With DFT-r2SCAN, we obtain for cubic CsCu3S3 [Pm-3n] a shear modulus of 27 GPa and a modulus of elasticity of 71 GPa.

With r²SCAN+U, we obtain for monoclinic As2HNaO8V [Pc] a calculated lowest direct bandgap of 1.27 eV.

Calculations on CrB-type AlHf(021) with DFT-r2SCAN yield a surface energy σ of 1.98 J m⁻².

With r²SCAN+rVV10, we obtain for monoclinic Sb2Tb3Te [C2/c] (remark: 4f moments left out) a magnetization M of 0.00 μB per atom.

With phonons alone in r²SCAN, at 300 K, we obtain for monoclinic Hf5N5Zr [C2/m] a mean free path of conduction electrons at 300 K with the r2SCAN meta-GGA of 5.2 nm.

With Eliashberg theory (on r²SCAN's linear response, with PBEsol's spin-orbit correction), we obtain for hexagonal CuPb2Zr6 [P-62m] a λ⟨ω²⟩ (r2SCAN, with any SOC correction) of 102 meV² and a r2SCAN logarithmically averaged phonon energy ħω_log, with the spin-orbit coupling correction if any of 11.6 meV.

Calculations on tetragonal W7Zr(100) [P4/mmm] with DFT-r2SCAN yield a surface energy σ of 3.13 J m⁻².

Calculations on tetragonal digallium pentatelluride (Ga2Te5) [I4/m] with HSEsol yield an enthalpy of formation of -0.30 eV per atom.